Simulation summary

ThAl4C4 (space group I4/m), Zn substituting for Al, 1 in 12 by PBEsol -> D(E) averaged from about 0.4 eV below to about 0.4 eV above EF 0.263 states/eV per atom
orthorhombic Ti3MoCN(010) surface (space group Imm2, no. 44), film thickness 6.3 Å by PET-OMat-S (machine-learned potential) -> surface energy σ 1.82 J m⁻²
Zr2V2S3Se5, isolated sheet by LDA (remark: doubtful) -> vacuum work function 5.63 eV
cubic LaCu2In(110) surface (space group Fm-3m, no. 225), film thickness 9.6 Å by PBE+D4 -> theoretical energy gap 0.00 eV